formula	case	functional	remark	thermodynamic energy threshold E$_{thr}$ at 0 K [eV]
formation of the CO⁺/Ir(CO)⁻ ion pair in electron collisions with free Ir(CO)$_{2}$ molecules	-	CCSD(T)//ωB97X-D3(BJ)	not checked against measurements; includes a large, rough spin-orbit shift	14.48
gas-phase electron-impact dissociative ionization e + C$_{3}$F$_{6}$ → C$_{2}$F$_{3}$⁺ + CF$_{3}$ + 2e	parent molecule: hexafluoropropene	ωB97M-V//ωB97X-D3(BJ)	a ground state's spin is unsure	14.65